DFT results

Ta13S2 (tantalum sulfide) (#139) was studied in r²SCAN, where its theoretical band gap Eg equals 0.0 eV. Within HSE06, CaAc2ZrTe6 (P21/c) is found to have a theoretical band gap Eg of 1.3 eV.